Calculated properties

compound  space group  method  modulus of rigidity (G) [GPa]  modulus of elasticity in tension [GPa]  Poisson ratio  density [g/cm3]  inverse volume compressibility [GPa]  universal anisotropy factor AU
AgMg2WO6  P21/c  r2SCAN  68.5  176  0.29  6.41  131  0.29
ordered Mg0.5Zn0.5SO4  P21/c  r2SCAN  43.8  110  0.26  3.41  71.3  0.43
CaSc2S3  P-3m1  r2SCAN  53.3  133  0.25  3.26  88.3  1.0
RhIr2Al3  P4/mmm  r2SCAN  127  323  0.28  11.8  240  0.04
Hf6Sn2Ge  P-62m  r2SCAN  71.2  181  0.27  12.1  128  0.20
Ca2MgPd4P3  P-4m2  r2SCAN  34.9  94.3  0.35  5.90  105  0.13
Sr3Fe2SnO9  P-3m1  r²SCAN+U  95.7  239  0.25  5.84  160  0.01
Sr3YSe4  Cmmm  r²SCAN+rVV10  35.8  88.3  0.24  4.92  55.6  1.0
CuSnAs2  I-42d  r2SCAN  14.9  41.8  0.40  5.79  68.1  2.5
Ta6VAl  Pm-3  r2SCAN  78.3  206  0.32  14  186  0.09
Mg2Nb2O7  P-1  r2SCAN  42.2  109  0.29  4.12  82.1  0.89
Ca3YRh8  R3m  r2SCAN  57.4  152  0.32  8.13  144  0.20